Simulation summary

According to RPBE, B at the Σ3 (112)[1-10] twin (coherent, symmetric tilt) in bcc Mo (1.37 solute atoms/nm²) (remark: the same calculation in r2SCAN missed its lab check) has a lowest segregation energy E_seg,min with respect to the most stable solute site in bulk Mo (negative if bound) of -1.22 eV.